First-principles data

Task: estimate the DFT-LDA result for SnPtS2Se2 [C2] (remark: doubtful: it includes the strain energy of another functional's geometry).
Answer: E_f -0.2 eV atom⁻¹

Q: What does HSE give for Hf6AgSb2 [P-62m] (remark: doubtful: it includes the strain energy of another functional's geometry)?
A: The E_f is -0.4 eV atom⁻¹.

Task: estimate the r2SCAN+D4 result for In5Ga3Se8 [Pm] (remark: doubtful: it includes the strain energy of another functional's geometry).
Answer: E_f -0.6 eV atom⁻¹

Q: What does PET-OMat-S (machine-learned potential) give for Ti2ZrMoSe8 [C2/m] (remark: doubtful: it includes the strain energy of another functional's geometry)?
A: The E_f is -1.0 eV atom⁻¹.